Relaxed structures from a DFT study of interstitial O near the interface of Al2O3 on GaN(0001)

They can include metastable forms and reference structures, such as a clean host or a free molecule. Learned potentials proposed many of the starting structures, and made any amorphous part.

A periodic cell (Al104Ga150H8N150O159, charge -2), relaxed in HSE06:
571
Lattice="11.037 11.47 0 -11.92 11.47 0 -0.3313 -0.3754 23.6772" pbc="T T T"
N 0.791 10.076 0.019
N -6.334 14.707 0.012
N 5.161 14.717 0.004
N 2.533 4.02 0.063
N -0.513 4.792 0.146
N -3.618 5.505 0.069
N -3.182 13.915 0.125
N 2.117 15.462 0.108
N -0.943 16.244 0.051
N -4.049 16.954 0.074
N 0.37 21.577 0.065
N 0.335 1.702 0.211
N 4.747 6.278 0.218
N 6.973 8.55 0.154
N -4.537 8.553 0.152
N -7.598 9.368 0.17
N 3.914 9.364 0.178
N 9.15 10.902 0.207
N -5.392 11.64 0.237
N 6.103 11.644 0.237
N -0.1 13.145 0.195
N 8.304 13.958 0.18
N 4.298 17.74 0.185
N 1.687 7.071 0.269
N -1.444 7.832 0.299
N -2.337 10.875 0.28
N 1.238 18.534 0.262
N -1.882 19.274 0.371
Ga -8.942 10.645 0.74
Ga 2.551 10.621 0.718
Ga 4.726 12.944 0.669
Ga -6.77 12.96 0.66
Ga -9.764 13.679 0.685
Ga 1.718 13.654 0.702
Ga -1.436 14.494 0.728
Ga -4.567 15.203 0.674
Ga 6.917 15.216 0.709
Ga -0.991 3.016 0.801
Ga 1.24 5.248 0.805
Ga -1.899 6.004 0.813
Ga -4.933 6.753 0.777
Ga 3.488 7.586 0.832
Ga 0.337 8.357 0.83
Ga -5.834 9.829 0.811
Ga 5.686 9.821 0.814
Ga -0.519 11.332 0.774
Ga -3.625 12.201 0.849
Ga 7.878 12.188 0.826
Ga -7.601 15.943 0.756
Ga 3.876 15.942 0.773
Ga 0.77 16.702 0.77
Ga -2.318 17.433 0.785
Ga -5.34 18.224 0.77
Ga 3.023 19.049 0.819
Ga -0.106 19.838 0.835
Ga -0.98 22.805 0.768
Ga -2.81 9.08 0.883
Ga 8.689 9.109 0.855
N 2.111 2.211 2.671
N -0.974 2.982 2.749
N 4.303 4.496 2.729
N -4.953 6.791 2.741
N 6.534 6.79 2.745
N -8.938 10.631 2.714
N 2.538 10.622 2.699
N -0.529 11.369 2.729
N 10.945 11.38 2.733
N -6.742 12.911 2.667
N 4.743 12.913 2.669
N 1.672 13.667 2.678
N -1.417 14.442 2.709
N -4.526 15.195 2.691
N 6.949 15.207 2.705
N 3.868 15.962 2.733
N 0.785 16.73 2.735
N 1.229 5.271 2.753
N -1.869 6.019 2.766
N 3.434 7.572 2.773
N 0.349 8.333 2.771
N -2.765 9.09 2.81
N 8.721 9.103 2.801
N -5.841 9.855 2.756
N 5.646 9.857 2.764
N -3.636 12.158 2.782
N 7.848 12.163 2.773
N -2.302 17.471 2.76
N 2.991 19.037 2.761
N -0.086 19.805 2.78
Ga -8.492 12.413 3.338
Ga 2.991 12.402 3.338
Ga -0.094 13.167 3.342
Ga -6.282 14.687 3.327
Ga 5.194 14.682 3.342
Ga 0.354 1.694 3.353
Ga 2.549 3.981 3.362
Ga -0.534 4.757 3.394
Ga -3.642 5.505 3.369
Ga 4.767 6.28 3.357
Ga 1.673 7.052 3.397
Ga -1.424 7.809 3.39
Ga -4.533 8.573 3.403
Ga 6.961 8.573 3.397
Ga -7.618 9.362 3.369
Ga 3.871 9.365 3.372
Ga 0.795 10.117 3.394
Ga -2.302 10.884 3.39
Ga 9.177 10.885 3.393
Ga -5.42 11.656 3.358
Ga 6.071 11.653 3.361
Ga -3.191 13.957 3.359
Ga 8.283 13.95 3.368
Ga 2.1 15.446 3.352
Ga -0.977 16.215 3.382
Ga -4.076 16.969 3.354
Ga 4.315 17.748 3.361
Ga 1.222 18.511 3.386
Ga -1.87 19.271 3.364
Ga 0.346 21.589 3.39
N 0.343 1.692 5.319
N 2.535 3.987 5.327
N -0.54 4.754 5.349
N -3.635 5.519 5.323
N 4.756 6.296 5.32
N -1.42 7.811 5.345
N 6.963 8.59 5.349
N -7.617 9.355 5.325
N 3.863 9.361 5.333
N 0.782 10.107 5.346
N -2.297 10.88 5.346
N 9.179 10.88 5.348
N -5.408 11.649 5.314
N 6.074 11.65 5.323
N -8.502 12.408 5.304
N 2.979 12.402 5.304
N -0.098 13.158 5.311
N -3.184 13.938 5.329
N 8.293 13.938 5.33
N -6.283 14.696 5.298
N 5.195 14.69 5.306
N 2.093 15.45 5.319
N -0.981 16.217 5.346
N -4.075 16.99 5.317
N 4.312 17.759 5.318
N 1.216 18.509 5.343
N -1.867 19.278 5.333
N 0.336 21.577 5.342
N 1.66 7.048 5.351
N -4.52 8.589 5.351
Ga 4.313 4.507 5.924
Ga -6.738 12.918 5.938
Ga -4.517 15.214 5.944
Ga 3.865 15.967 5.924
Ga 2.983 19.035 5.946
Ga 2.098 2.203 5.967
Ga -0.976 2.963 5.97
Ga 1.22 5.265 5.987
Ga -1.873 6.027 5.967
Ga -4.956 6.796 5.953
Ga 6.53 6.8 5.951
Ga 3.431 7.571 5.958
Ga 0.34 8.326 5.99
Ga -2.74 9.093 5.973
Ga 8.74 9.09 5.975
Ga -5.852 9.871 5.958
Ga 5.635 9.865 5.965
Ga -8.943 10.628 5.965
Ga 2.541 10.629 5.98
Ga -0.533 11.386 5.99
Ga 10.94 11.383 5.988
Ga -3.639 12.149 5.953
Ga 7.846 12.148 5.962
Ga 4.739 12.912 5.951
Ga 1.657 13.667 5.965
Ga -1.412 14.43 5.97
Ga 6.96 15.205 5.951
Ga 0.778 16.727 5.983
Ga -2.315 17.498 5.963
Ga -0.11 19.79 5.975
N -0.09 -0.099 7.947
N 2.087 2.204 7.931
N -0.972 2.956 7.933
N -4.073 3.739 7.902
N 4.308 4.525 7.875
N -1.88 6.025 7.918
N -4.947 6.812 7.9
N 6.537 6.823 7.902
N -8.058 7.569 7.897
N 3.421 7.579 7.915
N 0.339 8.318 7.949
N -2.723 9.092 7.927
N 8.753 9.09 7.932
N -5.856 9.882 7.91
N 5.628 9.872 7.92
N -8.955 10.624 7.916
N 2.524 10.63 7.935
N -3.641 12.134 7.913
N 7.85 12.136 7.919
N -6.751 12.92 7.887
N 4.723 12.915 7.903
N 1.649 13.664 7.93
N -1.402 14.42 7.935
N -4.515 15.224 7.9
N 3.862 15.977 7.871
N -2.324 17.5 7.924
N -0.109 19.784 7.936
N 1.207 5.266 7.959
N -0.523 11.374 7.952
N 0.77 16.727 7.96
Ga -2.75 2.451 8.537
Ga 2.564 3.986 8.529
Ga -6.72 6.294 8.489
Ga 4.774 6.314 8.502
Ga -4.51 8.616 8.516
Ga -7.626 9.358 8.534
Ga 6.068 11.666 8.547
Ga -3.193 13.926 8.507
Ga -6.295 14.706 8.488
Ga 5.185 14.703 8.5
Ga 2.121 15.439 8.539
Ga 0.331 1.668 8.609
Ga -0.583 4.75 8.573
Ga -3.642 5.525 8.556
Ga 1.669 7.059 8.576
Ga -1.422 7.79 8.587
Ga 6.978 8.613 8.55
Ga 3.857 9.37 8.555
Ga -10.701 10.084 8.604
Ga 0.784 10.087 8.628
Ga -2.292 10.88 8.577
Ga 9.184 10.868 8.596
Ga -5.424 11.673 8.559
Ga -8.505 12.399 8.559
Ga 2.969 12.403 8.596
Ga -0.093 13.137 8.629
Ga -1.028 16.223 8.567
Ga -4.089 17.015 8.573
Ga 1.224 18.53 8.56
Ga -1.867 19.268 8.603
N -6.704 6.307 10.415
N 4.796 6.345 10.432
N -4.5 8.664 10.449
N -3.195 13.932 10.432
N -6.306 14.723 10.413
N 5.181 14.724 10.427
N -2.749 2.456 10.474
N 2.593 3.987 10.49
N -0.614 4.748 10.546
N -3.669 5.529 10.518
N -1.421 7.755 10.54
N 6.991 8.665 10.493
N -7.638 9.361 10.475
N 3.84 9.389 10.503
N -2.272 10.888 10.529
N 9.204 10.87 10.55
N -5.463 11.72 10.522
N 6.048 11.709 10.487
N -8.535 12.392 10.51
N 2.148 15.434 10.501
N -1.059 16.222 10.54
N -4.126 17.028 10.549
N 1.245 18.508 10.538
N 0.32 1.637 10.596
N 1.687 7.031 10.562
N -10.689 10.027 10.568
N 0.794 10.023 10.599
N 2.941 12.404 10.56
N -0.096 13.105 10.632
N -1.862 19.244 10.562
Ga 4.375 4.569 11.045
Ga 1.21 5.217 11.001
Ga -4.539 15.197 11.01
Ga 0.774 16.694 10.963
Ga 2.1 2.211 11.137
Ga -1.016 2.933 11.133
Ga -4.098 3.716 11.054
Ga -4.971 6.863 11.063
Ga -8.002 7.57 11.084
Ga 3.477 7.593 11.08
Ga -2.717 9.109 11.098
Ga -5.864 9.91 11.064
Ga 5.631 9.926 11.074
Ga -3.653 12.159 11.138
Ga 4.717 12.978 11.14
Ga -1.464 14.399 11.095
Ga 3.92 16.016 11.073
Ga 6.511 6.901 11.179
Ga 8.767 9.106 11.198
Ga -8.951 10.61 11.183
Ga 2.525 10.627 11.248
Ga 7.832 12.141 11.172
Ga -6.815 13.007 11.167
Ga -1.953 6.021 11.278
Ga 0.325 8.237 11.259
Ga -12.001 11.275 11.297
Ga -0.522 11.274 11.32
Ga 1.668 13.692 11.25
Ga -2.392 17.511 11.288
Ga -0.106 19.721 11.255
H 7.852 12.108 12.71
H -3.589 12.171 12.676
O 1.07 5.017 12.832
O -4.893 7.35 12.832
O -4.634 14.793 12.81
O 0.696 16.515 12.787
O -7.621 7.431 12.887
O 3.865 7.494 12.886
O -2.42 8.958 12.926
O -6.178 9.915 12.877
O 5.338 10.014 12.89
O 4.451 13.291 12.928
O -7.27 13.504 12.928
O 6.859 14.849 12.876
O 4.255 16.171 12.939
O -7.102 16.289 12.872
O 1.802 2.407 12.964
O 6.592 7.522 12.962
O -1.567 14.43 13.005
O -2.859 20.43 13.04
O -1.089 3.019 13.072
O -2.441 6.131 13.14
O -0.258 10.717 13.122
O -8.927 10.833 13.057
O 2.545 10.877 13.145
O 1.349 13.963 13.119
O -2.851 17.656 13.13
O -0.181 19.364 13.149
O -0.71 22.216 13.097
O 0.205 7.844 13.156
Al -3.342 7.663 13.676
Al 5.125 14.719 13.74
Al -6.315 14.802 13.702
Al -0.027 15.102 13.726
Al 0.534 3.548 13.761
Al -6.201 8.298 13.802
Al 5.19 8.387 13.822
Al -3.246 14.247 13.818
Al -2.76 2.924 13.876
Al 4.027 6.037 13.909
Al 0.819 6.373 13.934
Al -7.355 10.779 13.942
Al 4.193 10.971 13.917
Al 3.524 17.476 13.945
Al 0.364 17.856 13.883
Al -3.767 19.133 13.867
Al -0.923 9.201 14.091
Al -1.348 20.702 14.152
Al -10.365 11.229 14.271
Al -8.984 13.849 14.35
Al 1.099 11.127 14.384
O 2.421 6.194 14.719
O -3.312 12.689 14.699
O 8.185 12.831 14.731
Al 2.207 13.923 14.693
O -0.76 16.635 14.661
O 1.917 17.669 14.789
O -0.293 5.279 14.867
Al -2.144 5.738 14.933
O -4.555 8.587 14.857
O -6.425 11.873 14.947
O -7.807 15.108 14.912
Al -2.609 17.078 14.86
O -6.41 6.793 15.047
O -7.275 9.322 14.971
O 4.277 9.484 14.957
O 5.03 6.865 15.079
O -1.892 7.624 15.114
O 5.006 12.008 15.07
O -5.263 14.346 15.117
O 3.554 15.055 15.055
O -2.916 15.331 15.11
O 0.411 0.858 15.169
O -2.548 4.037 15.177
O -2.08 10.207 15.231
O -8.883 12.226 15.151
O -0.099 12.227 15.244
O 6.143 14.47 15.233
O -2.048 19.088 15.194
O 0.346 21.209 15.216
O 1.452 3.155 15.258
O 7.287 8.447 15.322
O 0.656 9.579 15.251
O 9.518 10.304 15.35
O 2.482 12.285 15.327
O -4.425 17.282 15.27
Al -1.854 11.93 15.417
Al 9.7 12.053 15.386
O 0.671 14.693 15.442
Al -4.939 12.572 15.55
Al 6.551 12.656 15.592
O -3.957 5.943 15.698
Al -3.567 9.611 15.944
Al -5.02 7.289 16.137
Al 6.467 7.044 16.218
Al -4.503 15.636 16.162
Al -4.052 4.226 16.292
Al 8.142 9.684 16.292
Al 2.487 6.577 16.444
Al -7.463 12.291 16.449
Al -0.617 16.194 16.433
O 7.224 11.165 16.479
Al 1.844 17.943 16.541
Al 0.669 2.122 16.597
O -4.263 11.066 16.556
Al 4.022 12.362 16.57
Al -7.712 15.408 16.649
O -1.143 1.696 16.746
Al -0.096 5.249 16.66
Al -7.452 9.094 16.665
Al 4.119 9.243 16.66
Al 0.035 13.338 16.741
O -2.2 17.067 16.707
O 0.756 6.784 16.759
O 2.666 8.271 16.794
Al 3.846 15.446 16.777
O 0.137 17.768 16.827
O -8.988 8.195 16.861
Al 0.925 8.896 16.883
O -1.74 12.878 16.886
Al -1.509 18.687 16.945
Al 0.646 20.814 16.879
O -1.729 5.867 16.999
Al -1.929 7.64 17.045
O -3.584 8.261 17.1
O -5.834 12.856 17.143
O 5.717 12.956 17.243
O -8.158 13.813 17.237
O -6.106 15.839 17.174
O 3.151 5.229 17.348
O 5.38 8.204 17.283
O -6.217 7.993 17.356
O -7.569 10.718 17.397
O 3.35 13.862 17.398
O 5.436 16.016 17.385
O 2.7 16.695 17.429
O -0.913 20.27 17.401
O 0.228 3.753 17.468
O -0.787 8.915 17.466
O 3.999 10.805 17.496
O -0.571 14.921 17.616
O -3.563 15.287 17.706
O -4.783 17.938 17.741
O -2.995 3.841 17.783
Al -2.009 2.433 18.042
O 8.438 9.335 18.013
Al 6.705 11.818 18.049
O 1.491 1.528 18.13
Al -4.829 11.835 18.069
Al -2.441 13.989 18.091
O 0.932 12.795 18.174
Al -3.393 17.085 18.383
O 1.524 9.776 18.459
O -9.866 9.984 18.491
Al -2.412 5.372 18.724
O 8.108 12.552 18.749
O -2.085 18.372 18.748
O -3.513 12.664 18.79
Al 5.256 7.646 18.944
O -12.164 11.159 18.935
Al -1.779 20.923 18.864
Al -8.585 13.839 18.963
Al -6.003 16.149 18.972
O -1.809 7.245 19.057
Al -6.48 7.662 19.09
Al -1.25 9.278 19.171
O 6.02 10.721 19.215
O -5.657 10.774 19.216
Al 1.064 11.372 19.209
Al -10.446 11.548 19.165
Al 3.025 13.804 19.152
Al 5.458 16.132 19.215
Al 0.358 3.528 19.322
O 4.669 6.014 19.309
Al -7.49 10.637 19.318
O 2.189 3.724 19.396
O -0.755 5.003 19.431
Al 2.965 5.366 19.375
O 1.661 6.65 19.411
O -7.81 8.794 19.401
O 3.825 8.775 19.415
O -2.859 10.112 19.352
Al 4.196 10.605 19.387
O -0.672 10.976 19.391
O 1.757 15.091 19.399
Al 2.409 16.8 19.405
O 4.159 17.453 19.438
O 1.195 18.156 19.407
O -0.924 2.3 19.451
O -1.439 13.62 19.548
Al -0.071 14.759 19.464
Al 2.006 8.439 19.638
O 2.995 12.043 19.61
O -8.551 12.118 19.582
O -7.074 14.787 19.618
Al 1.371 19.96 19.617
O -3.944 5.218 19.726
Al 7.374 9.608 19.667
Al -2.121 11.947 19.678
O 4.495 14.723 19.736
Al 9.497 12.059 19.785
O -0.907 16.278 19.83
O -4.443 16.507 19.796
Al -0.671 18.059 19.844
Al -0.198 6.69 19.854
O -5.046 8.098 19.944
O 6.577 8.096 19.95
Al -4.435 9.698 19.866
O -0.475 20.036 19.968
O 0.121 8.495 20.12
O 8.965 10.281 20.106
O 1.177 11.146 21.123
O -10.451 11.234 21.078
O 0.548 3.662 21.295
O 3.06 5.2 21.306
O -7.604 10.608 21.285
O 4.021 10.605 21.328
O 2.557 16.597 21.329
O -9.537 8.661 21.436
O -2.652 12.07 21.42
O -5.214 13.529 21.386
O 6.358 13.602 21.411
O 0.156 14.764 21.435
O 2.076 8.629 21.458
O 9.019 12.273 21.528
O 3.04 13.736 21.524
O -8.505 13.784 21.527
Al -6.665 14.455 21.506
O -2.501 3.907 21.616
O -0.707 6.323 21.58
O -4.29 9.755 21.636
O 7.188 9.768 21.622
Al 2.757 11.893 21.647
Al -8.81 11.952 21.634
Al 4.863 14.425 21.622
O -2.952 15.287 21.619
O 5.358 16.275 21.576
Al -4.323 16.556 21.639
O -1.107 17.837 21.609
Al -3.881 5.144 21.684
O -3.49 6.932 21.741
O -6.711 7.643 21.739
O -1.492 9.246 21.729
Al 0.493 9.561 21.739
Al -1.245 15.939 21.698
O -6.141 16.229 21.661
O -3.881 18.361 21.74
Al 2.255 3.684 21.829
O 4.864 7.623 21.757
Al 6.66 8.097 21.839
Al -0.046 21.055 21.763
Al -0.851 4.53 21.939
Al -4.894 8.069 21.889
Al -3.586 13.6 21.902
Al 1.82 15.046 21.898
Al 4.499 5.904 22.037
Al -7.9 8.998 21.983
Al 3.709 8.977 21.987
Al 8.779 10.457 21.974
Al 7.961 13.654 21.981
Al 3.998 17.363 21.998
O -1.817 20.649 21.967
Al -1.876 7.526 22.149
Al -2.752 10.46 22.135
Al -2.286 18.958 22.226
H -0.062 1.312 22.872
H 1.367 6.724 22.928
H -5.679 11.247 22.896
H 5.829 11.205 22.896
H -0.429 12.791 22.852
H 0.875 18.189 22.922
N -8.841 11.994 23.628
N 2.658 11.98 23.639
